First-principles data

We ran harmonic transition-state theory on RPBE//rev-vdW-DF2 on the reaction BOC(CH3)(CHC(CH3)(O))* → acac* + B* on Mo(110) (acac: acetylacetonate) and found that its log10(kf/s⁻¹) at 200 °C is 0.3, its log10(kf/s⁻¹) at 300 °C is 2.4, its log10(kf/s⁻¹) at 400 °C is 3.8 and its common logarithm of the rate constant of the back reaction in s⁻¹ per site, at 300 °C and unit coverages is 1.1. When the reaction Cu(iPr-amd)* + O* → Cu* + CH3CH(CH3)NC(CH3)(O)NCH(CH3)CH3* on Cu(111) (iPr-amd: N,N'-diisopropylacetamidinate) is calculated with harmonic transition-state theory on optB88-vdW//rev-vdW-DF2 (remark: the same calculation in rev-vdW-DF2 missed its lab check on barriers), the common logarithm of the rate constant of the forward reaction in s⁻¹ per site, at 200 °C and unit coverages is -5.1, the common logarithm of the rate constant of the forward reaction in s⁻¹ per site, at 300 °C and unit coverages is -2.1, the common logarithm of the rate constant of the forward reaction in s⁻¹ per site, at 400 °C and unit coverages is 0.0 and the common logarithm of the rate constant of the back reaction in s⁻¹ per site, at 300 °C and unit coverages is 11.9. When the step in which adsorbed TaBr5 and adsorbed SiI3 react to give adsorbed TaBr4 and adsorbed SiBrI3 on Si-terminated TaSi2(10-12) is calculated with harmonic transition-state theory on rev-vdW-DF2 (remark: this method missed its lab check on barriers; the barrier may be far too high, as the path may not begin at the reactant's lowest pose; only an estimate, as no saddle converged), the common logarithm of the rate constant of the forward reaction in s⁻¹ per site, at 200 °C and unit coverages is 0.9, the common logarithm of the rate constant of the forward reaction in s⁻¹ per site, at 300 °C and unit coverages is 3.0, the common logarithm of the rate constant of the forward reaction in s⁻¹ per site, at 400 °C and unit coverages is 4.5 and the common logarithm of the rate constant of the back reaction in s⁻¹ per site, at 300 °C and unit coverages is 8.4. When the elementary step *TaBr → *Ta + *Br on the Al-terminated (110) surface of Al3Ta is calculated with harmonic transition-state theory on optB88-vdW//rev-vdW-DF2 (remark: the same calculation in rev-vdW-DF2 missed its lab check on barriers), the log10(kf/s⁻¹) at 200 °C is 3.3, the log10(kf/s⁻¹) at 300 °C is 4.9, the log10(kf/s⁻¹) at 400 °C is 6.0 and the common logarithm of the rate constant of the back reaction in s⁻¹ per site, at 300 °C and unit coverages is 10.9. When isomerization of the cyclic adsorbate cyclo[C(CH2CH3)(O)CHCHCHCH]* to ring-opened CH3CH2C(O)CHCHCHCH* on Ru(0001) is calculated with harmonic transition-state theory on rev-vdW-DF2 (remark: this method missed its lab check on barriers), the log10(kf/s⁻¹) at 200 °C is 7.1, the log10(kf/s⁻¹) at 300 °C is 8.1, the log10(kf/s⁻¹) at 400 °C is 8.9 and the log10 kr (s⁻¹) for the reverse reaction at 300 °C is 1.7. When the splitting of an adsorbed H2 molecule into 2 H adatoms on F-precovered Ir(111), F coverage 7.8 nm⁻² (1.03 nm² of surface per periodic cell) is calculated with harmonic transition-state theory on rev-vdW-DF2 (remark: this method missed its lab check on clean surfaces' barriers; an adsorbed state may be short-lived), the log10(kf/s⁻¹) at 200 °C is 13.0, the log10(kf/s⁻¹) at 300 °C is 13.1 and the log10(kf/s⁻¹) at 400 °C is 13.1. We ran harmonic transition-state theory on rev-vdW-DF2 on MoO(NH2)Cl3* → MoOCl3* + NH2* on the Mo/N-terminated β-Mo2N(001) surface (remark: this method missed its lab check on barriers) and found that its log10(kf/s⁻¹) at 200 °C is 4.2, its log10(kf/s⁻¹) at 300 °C is 5.8, its log10(kf/s⁻¹) at 400 °C is 6.9 and its common logarithm of the rate constant of the back reaction in s⁻¹ per site, at 300 °C and unit coverages is 3.8. We ran harmonic transition-state theory on r2SCAN+rVV10//rev-vdW-DF2 on AlBrI2(ads) → AlI2(ads) + Br(ads) on Al-terminated Al3Ti(110) (remark: the same calculation in rev-vdW-DF2 missed its lab check on barriers) and found that its log10(kf/s⁻¹) at 200 °C is 11.5, its log10(kf/s⁻¹) at 300 °C is 11.7, its log10(kf/s⁻¹) at 400 °C is 11.8, its common logarithm of the rate constant of the back reaction in s⁻¹ per site, at 300 °C and unit coverages is 11.7 and its log10 of the reactive sticking coefficient at 300 °C is 0.0. When the reaction IrCl2* → IrCl* + Cl* on Al/Ir-terminated IrAl(110) is calculated with harmonic transition-state theory on RPBE//rev-vdW-DF2 (remark: only an estimate, as no saddle converged), the log10(kf/s⁻¹) at 200 °C is 11.4, the log10(kf/s⁻¹) at 300 °C is 11.7, the log10(kf/s⁻¹) at 400 °C is 11.9 and the common logarithm of the rate constant of the back reaction in s⁻¹ per site, at 300 °C and unit coverages is 9.1. We ran harmonic transition-state theory on rev-vdW-DF2 on the reaction AlHI2* → AlI2* + H* on Al-terminated γ-TiAl(110) (remark: this method missed its lab check on barriers) and found that its log10(kf/s⁻¹) at 200 °C is 12.0, its log10(kf/s⁻¹) at 300 °C is 12.2, its log10(kf/s⁻¹) at 400 °C is 12.3, its common logarithm of the rate constant of the back reaction in s⁻¹ per site, at 300 °C and unit coverages is 7.8 and its log10 of the reactive sticking coefficient at 300 °C is 0.0. We ran harmonic transition-state theory on optB88-vdW//rev-vdW-DF2 on the reaction Ni(acac)2* → Ni(acac)* + acac* on Ni/Si-terminated NiSi(111) precovered with 1.3 acac per nm² (1.54 nm² cell, acac: acetylacetonate) (remark: the same calculation in rev-vdW-DF2 missed its lab check on clean surfaces' barriers; the saddle has no imaginary mode on a rigid slab; may be too fast, as any rise to the separated fragments isn't counted; DFT didn't follow the whole path) and found that its log10(kf/s⁻¹) at 200 °C is 10.2, its log10(kf/s⁻¹) at 300 °C is 10.5, its log10(kf/s⁻¹) at 400 °C is 10.8 and its log10(reaction probability per collision from the gas) at 300 °C, site blocking by the layer ignored is 0.0. We ran harmonic transition-state theory on rev-vdW-DF2 on the reaction SiFN(CH3)2* → N(CH3)2* + SiF* on Si-terminated IrSi(011) (axes b < a < c) (remark: this method missed its lab check on barriers) and found that its log10(kf/s⁻¹) at 200 °C is 5.5, its log10(kf/s⁻¹) at 300 °C is 7.0, its log10(kf/s⁻¹) at 400 °C is 8.0 and its common logarithm of the rate constant of the back reaction in s⁻¹ per site, at 300 °C and unit coverages is 11.2. When the reaction SiCl* → Cl* + Si* on Mo/Si-terminated tetragonal MoSi2(110) is calculated with harmonic transition-state theory on r2SCAN+rVV10//rev-vdW-DF2 (remark: the same calculation in rev-vdW-DF2 missed its lab check on barriers; an earlier saddle may be higher), the log10(kf/s⁻¹) at 200 °C is 10.4, the log10(kf/s⁻¹) at 300 °C is 10.7, the log10(kf/s⁻¹) at 400 °C is 11.0 and the common logarithm of the rate constant of the back reaction in s⁻¹ per site, at 300 °C and unit coverages is 7.9. When the surface dissociation step NH3* + * → NH2* + H* on Co/Si-terminated CoSi2(110) is calculated with harmonic transition-state theory on r2SCAN+rVV10//rev-vdW-DF2 (remark: the same calculation in rev-vdW-DF2 missed its lab check on barriers), the log10(kf/s⁻¹) at 200 °C is 4.1, the log10(kf/s⁻¹) at 300 °C is 5.5, the log10(kf/s⁻¹) at 400 °C is 6.5, the common logarithm of the rate constant of the back reaction in s⁻¹ per site, at 300 °C and unit coverages is 1.5 and the log10 of the reactive sticking coefficient at 300 °C is -0.8. We ran harmonic transition-state theory on r2SCAN+rVV10//rev-vdW-DF2 on the surface reaction CH3C_ads → CH3_ads + C_ads at the Co/Si-terminated (100) surface of CoSi (remark: the same calculation in rev-vdW-DF2 missed its lab check on barriers; the slab's lower magnetic state isn't used) and found that its log10(kf/s⁻¹) at 200 °C is -9.6, its log10(kf/s⁻¹) at 300 °C is -5.6 and its log10(kf/s⁻¹) at 400 °C is -2.7. We ran harmonic transition-state theory on RPBE//rev-vdW-DF2 on the reaction CH3OH* → CH2OH* + H* on Si-terminated C54-TiSi2(111) and found that its log10(kf/s⁻¹) at 200 °C is -1.8, its log10(kf/s⁻¹) at 300 °C is 0.6, its log10(kf/s⁻¹) at 400 °C is 2.4, its common logarithm of the rate constant of the back reaction in s⁻¹ per site, at 300 °C and unit coverages is 3.0 and its log10 of the reactive sticking coefficient at 300 °C is -17.0. We ran harmonic transition-state theory on r2SCAN+rVV10//rev-vdW-DF2 on CH3CH(CH3)NCHCNCH(CH3)CH3(ads) → CH3CH(CH3)NCHCNC(CH3)CH3(ads) + H(ads) on Si-terminated NiSi2(111) (remark: the same calculation in rev-vdW-DF2 missed its lab check on barriers) and found that its log10(kf/s⁻¹) at 200 °C is 7.3, its log10(kf/s⁻¹) at 300 °C is 8.3, its log10(kf/s⁻¹) at 400 °C is 9.0 and its common logarithm of the rate constant of the back reaction in s⁻¹ per site, at 300 °C and unit coverages is 10.1. We ran harmonic transition-state theory on r2SCAN+rVV10//rev-vdW-DF2 on COOH* dissociation into CO* and OH* on the N/Ti-terminated TiN(100) surface (remark: the same calculation in rev-vdW-DF2 missed its lab check on barriers; the saddle is mainly another motion than the bond's breaking) and found that its log10(kf/s⁻¹) at 200 °C is 8.6, its log10(kf/s⁻¹) at 300 °C is 9.3, its log10(kf/s⁻¹) at 400 °C is 9.8 and its common logarithm of the rate constant of the back reaction in s⁻¹ per site, at 300 °C and unit coverages is 3.3. When the reaction cyclo[CH2CH2CH2CHCHCH]* → chd* + H* on Rh(211) (chd: 1,3-cyclohexadiene) is calculated with harmonic transition-state theory on rev-vdW-DF2 (remark: this method missed its lab check on barriers), the log10(kf/s⁻¹) at 200 °C is 10.8, the log10(kf/s⁻¹) at 300 °C is 11.1, the log10(kf/s⁻¹) at 400 °C is 11.4 and the common logarithm of the rate constant of the back reaction in s⁻¹ per site, at 300 °C and unit coverages is 7.1. When the reaction CH2OH* → HCHO* + H* on Si-terminated Mo3Si(110) is calculated with harmonic transition-state theory on rev-vdW-DF2 (remark: this method missed its lab check on barriers), the log10(kf/s⁻¹) at 200 °C is 6.5, the log10(kf/s⁻¹) at 300 °C is 7.6, the log10(kf/s⁻¹) at 400 °C is 8.4 and the common logarithm of the rate constant of the back reaction in s⁻¹ per site, at 300 °C and unit coverages is 7.6. We ran harmonic transition-state theory on optB88-vdW//rev-vdW-DF2 on the reaction of adsorbed RuCl4 with adsorbed SiI3 to form adsorbed RuCl3 and SiClI3 on CsCl-type RuSi(110) with mixed Ru/Si termination (remark: the same calculation in rev-vdW-DF2 missed its lab check on barriers; the path may rise further; only an estimate, as no saddle converged; further bonds break past the saddle) and found that its common logarithm of the rate constant of the forward reaction in s⁻¹ per site, at 200 °C and unit coverages is 0.7, its common logarithm of the rate constant of the forward reaction in s⁻¹ per site, at 300 °C and unit coverages is 2.9, its common logarithm of the rate constant of the forward reaction in s⁻¹ per site, at 400 °C and unit coverages is 4.5 and its common logarithm of the rate constant of the back reaction in s⁻¹ per site, at 300 °C and unit coverages is 12.8. We ran harmonic transition-state theory on rev-vdW-DF2 on CH3CHCHC* → CH3CCHC* + H* on Si-terminated HfSi(210) (b < c < a) (remark: this method missed its lab check on barriers) and found that its log10(kf/s⁻¹) at 200 °C is 3.2, its log10(kf/s⁻¹) at 300 °C is 4.9, its log10(kf/s⁻¹) at 400 °C is 6.1 and its common logarithm of the rate constant of the back reaction in s⁻¹ per site, at 300 °C and unit coverages is 4.9. When CH3CH2CH* → CH3CH2C* + H* on Si-terminated TiSi(210) (b < c < a) is calculated with harmonic transition-state theory on r2SCAN+rVV10//rev-vdW-DF2 (remark: the same calculation in rev-vdW-DF2 missed its lab check on barriers), the log10(kf/s⁻¹) at 200 °C is 3.9, the log10(kf/s⁻¹) at 300 °C is 5.6, the log10(kf/s⁻¹) at 400 °C is 6.8 and the common logarithm of the rate constant of the back reaction in s⁻¹ per site, at 300 °C and unit coverages is 8.1. We ran harmonic transition-state theory on r2SCAN+rVV10//rev-vdW-DF2 on the reaction W(N(CH3)2)2* + O* → W(CH3NCH2)(N(CH3)2)* + OH* on W(110) (remark: the same calculation in rev-vdW-DF2 missed its lab check on barriers) and found that its common logarithm of the rate constant of the forward reaction in s⁻¹ per site, at 200 °C and unit coverages is -5.8, its common logarithm of the rate constant of the forward reaction in s⁻¹ per site, at 300 °C and unit coverages is -2.6, its common logarithm of the rate constant of the forward reaction in s⁻¹ per site, at 400 °C and unit coverages is -0.3 and its common logarithm of the rate constant of the back reaction in s⁻¹ per site, at 300 °C and unit coverages is 1.4.